DFT results

Calculations on Ca2AgAu3Ge2S4Se4 (P2, #3) with PBEsol+D3 (remark: doubtful: it includes the strain energy of another functional's geometry) yield an energy of mixing from CaAu2GeS2Se2 and CaAg2GeS2Se2 in the C2 structure of 7.015 meV/atom.